Simulation summary

Cu(111) (clean) vs. a-SiO$_{2}$ (4.1 OH nm⁻²), initial uptake of (cyclopentadienyl)tris(dimethylamido)hafnium after the inhibitor butanethiol (100 Pa; a full layer wherever it stays), partial pressure of the precursor: 10 Pa by transition-state theory on r²SCAN+rVV10 (no better than guessing on published processes) (remark: this method missed its lab check on sticking probabilities; first steps on ideal surfaces, not a film's selectivity; one patch of a glass that a learned potential made; the slab has a lower form; this approach missed its lab check on selectivity; uptake on Cu(111) is rough) -> orders of magnitude by which uptake on Cu(111) is faster than on SiO$_{2}$ at 150 °C -43.1, orders of magnitude by which uptake on Cu(111) is faster than on SiO$_{2}$ at 250 °C -36.7